First-principles data

- Y3Rh2Si3 [Cmcm], structure optimized with r2SCAN, axes chosen so that c > b > a: LAK Fermi velocity averaged over the Fermi surface 3.01 ×10⁵ m/s
- YRu2Si2 [I4/mmm], r2SCAN structure: PBEsol Fermi velocity averaged over the Fermi surface 5.68 ×10⁵ m/s
- BaAl2Ge2 [I4/mmm], r2SCAN structure: r2SCAN + spin-orbit coupling Fermi velocity averaged over the Fermi surface 5.08 ×10⁵ m/s
- LiPdAl2 [Fm-3m], r2SCAN lattice parameters and atomic positions: PBEsol Fermi velocity averaged over the Fermi surface 11.1 ×10⁵ m/s